Relaxed structures from a DFT study of Sr on Al's site in GaAlSb2 (P-4m2)

They can include metastable forms and reference structures, such as a clean host or a free molecule. Learned potentials proposed many of the starting structures, and made any amorphous part.

A periodic cell (Al11Ga12Sb24Sr, charge -1), relaxed in DD-RSH-CAM with forces of up to 0.13 eV/Å left:
48
Lattice="-4.3383 -8.6766 -6.1288 4.3383 -8.6766 6.1288 -8.6766 4.3383 6.1288" pbc="T T T"
Al -6.489 -6.588 -3.198
Sr -2.088 -5.655 -2.663
Sb -2.165 -12.913 -1.57
Sb -6.484 -8.699 -1.57
Sb -6.486 -4.438 -1.635
Sb -2.121 -8.565 -1.51
Sb -2.161 -3.218 -0.716
Ga -8.639 -4.448 -0.094
Ga -0.036 -13.152 -0.012
Ga -4.293 -8.776 -0.034
Ga -0.016 -8.792 0.035
Ga -0.027 -0.069 -0.037
Ga -4.428 -4.366 0.06
Sb -8.669 -2.307 1.409
Sb 0.032 -15.301 1.492
Sb 0.017 -10.969 1.535
Sb -4.355 -10.92 1.526
Sb -8.668 -6.571 1.496
Sb -4.332 -6.591 1.499
Sb 0.029 -6.564 1.509
Sb -4.413 -2.182 1.617
Sb 0.111 -2.135 1.635
Al -6.526 -10.895 3.048
Al -2.164 -10.896 3.042
Al -6.506 -6.558 3.038
Al -2.15 -6.519 3.019
Al -6.61 -2.199 3.047
Al -2.156 -2.189 3.033
Al -10.752 -6.357 3.139
Sb -2.133 -8.695 4.521
Sb 2.174 -8.543 4.52
Sb -6.526 -13.075 4.557
Sb -6.527 -8.727 4.573
Sb -6.551 -4.387 4.57
Sb -2.179 -4.362 4.565
Sb -6.541 -0.028 4.565
Ga -4.296 -8.816 6.052
Ga 0.015 -8.746 6.102
Ga -4.366 -4.41 6.082
Ga 0.001 -4.388 6.096
Ga -4.332 -0.06 6.074
Ga -8.585 0.022 6.237
Sb -4.357 -6.617 7.586
Sb -0.038 -6.566 7.618
Sb -4.339 -2.225 7.609
Al -2.207 -6.546 9.146
Al -6.491 -6.397 9.159
Al -6.492 -2.036 9.16

A periodic cell (Al11Ga12Sb24Sr, charge +1), relaxed in DD-RSH-CAM:
48
Lattice="-4.3383 -8.6766 -6.1288 4.3383 -8.6766 6.1288 -8.6766 4.3383 6.1288" pbc="T T T"
Al -6.466 -6.484 -3.181
Sr -2.064 -6.352 -1.929
Sb -6.513 -8.651 -1.62
Sb -6.558 -4.352 -1.579
Sb -2.14 -13.172 -1.504
Sb -2.192 -9.32 -1.384
Sb -2.177 -3.413 -1.141
Ga -4.404 -8.769 -0.026
Ga -8.691 -4.262 0.012
Ga -4.453 -4.204 0.021
Sb -8.595 -6.534 1.414
Sb -4.276 -6.504 1.414
Sb -0.043 -6.518 1.391
Sb -0.029 -10.908 1.525
Sb -4.373 -10.897 1.554
Sb -8.851 -2.163 1.596
Sb -4.374 -2.088 1.606
Sb 0.067 -2.081 1.586
Sb 0.193 -15.176 1.711
Al -10.729 -6.778 2.915
Al -6.467 -6.539 2.985
Al -2.151 -6.521 3.007
Al -6.62 -2.163 2.987
Al -2.14 -2.161 3.037
Al -6.555 -10.865 3.059
Al -2.188 -10.84 3.061
Sb -6.511 -4.354 4.497
Sb -2.153 -4.345 4.513
Sb -6.535 0.002 4.528
Sb -6.517 -13.016 4.594
Sb -6.5 -8.684 4.555
Sb -2.176 -8.665 4.558
Sb 2.192 -8.629 4.646
Ga -4.333 -4.34 6.019
Ga -4.34 -0.021 6.03
Ga -4.338 -8.768 6.106
Ga -0.034 -8.657 6.118
Ga -8.652 -4.462 6.077
Ga -0.021 -4.348 6.094
Ga -8.619 -12.903 6.197
Ga -8.625 -8.791 6.161
Ga -8.598 0.15 6.161
Sb -4.272 -6.51 7.531
Sb -4.334 -2.187 7.575
Sb -0.025 -6.492 7.651
Al -6.455 -6.344 8.957
Al -6.516 -2.21 9.06
Al -2.193 -6.481 9.173
